{"compound": "C", "space_group": "Fd-3m", "system": "Ce_C, charge +2, no free-carrier scattering, 1e20 defects/cm³", "method": "PBEsol (partly with r²SCAN force constants) + T-matrix and Boltzmann transport", "remark": "the same calculation in r2SCAN missed its lab check on dopants that give free carriers; from a small supercell, whose images affect the defect strongly", "phonon thermal conductivity at 200 K [W m⁻¹ K⁻¹]": 504, "phonon thermal conductivity at 400 K [W m⁻¹ K⁻¹]": 349, "phonon thermal conductivity at 600 K [W m⁻¹ K⁻¹]": 323}
{"compound": "4H-SiC", "space_group": "P63mc", "system": "Cd on Si's site, 4H polytype, hexagonal (h) Si site, charge -2, no free-carrier scattering, 1e20 defects/cm³, averaged over directions", "method": "HSE06 (partly with r²SCAN force constants) + T-matrix and Boltzmann transport", "remark": "the same calculation in r2SCAN missed its lab check on dopants that give free carriers; the defect's scattering is probably a little low; from a small supercell, whose images affect the defect strongly", "phonon thermal conductivity at 200 K [W m⁻¹ K⁻¹]": 249, "phonon thermal conductivity at 400 K [W m⁻¹ K⁻¹]": 130, "phonon thermal conductivity at 600 K [W m⁻¹ K⁻¹]": 92.1}
{"compound": "zinc-blende GaP", "space_group": "F-43m", "system": "Mo on Ga's site, charge +1, 2 unpaired electrons, no free-carrier scattering, 1e20 defects/cm³", "method": "PBEsol (partly with r²SCAN force constants) + T-matrix and Boltzmann transport", "remark": "the same calculation in r2SCAN missed its lab check on dopants that give free carriers; the defect's scattering is probably a little low; leaves out scattering by the defect's spin or reorientation; from a small supercell, whose images affect the defect strongly", "phonon thermal conductivity at 200 K [W m⁻¹ K⁻¹]": 78.3, "phonon thermal conductivity at 400 K [W m⁻¹ K⁻¹]": 41.4, "phonon thermal conductivity at 600 K [W m⁻¹ K⁻¹]": 27.9}
{"compound": "wurtzite AlN", "space_group": "P63mc", "system": "Se on N's site, charge +1, no free-carrier scattering, 1e20 defects/cm³, averaged over directions", "method": "PBEsol (partly with r²SCAN force constants) + T-matrix and Boltzmann transport", "remark": "the same calculation in r2SCAN missed its lab check on dopants that give free carriers; the defect's scattering is probably a little low", "phonon thermal conductivity at 200 K [W m⁻¹ K⁻¹]": 164, "phonon thermal conductivity at 400 K [W m⁻¹ K⁻¹]": 95.0, "phonon thermal conductivity at 600 K [W m⁻¹ K⁻¹]": 69.1}